Formula  Symmetry  Case  Theory  Result
trigonal Cu$_8$Si$_{25}$  P-3m1  spin polarization neglected  r2SCAN meta-GGA  heat of formation 0.04 eV per atom
monoclinic ZrTi$_3$CrMn$_3$Fe$_4$(001)  Cm  -  r2SCAN meta-GGA  γ$_{surf}$ 2.49 J/m²